Calculated properties

[DFT (PBE)] trigonal CaMgTe₂ (space group P3m1), (112̄0) slab, 7.1 Å slab: ionization potential = 4.62 eV
[HSE06@PBE] ordered Hf₀.₅Zr₀.₅O₂, (010)-oriented film, thickness ≈ 10 Å, indices referred to the ordered cell, S substituted for the outermost O: ionization potential = 7.65 eV
[DFT-LDA] monoclinic YCl₃ (space group C2/m), two-dimensional (2D) nanosheet, 1 ML: ionization potential = 8.59 eV
[HSE06@PBE] orthorhombic ZrGeO₄ (space group Cmmm), (100) slab, 9.8 Å slab: ionization potential = 8.87 eV